{"compound": "ordered Ge0.375Si0.625", "space_group": "No. 1", "system": "substitutional Al on the Ge site (Al_Ge) (site 1 of 3), 1 out of 12", "method": "DFT (PBE)", "ΔE_sub [eV]": 0.63}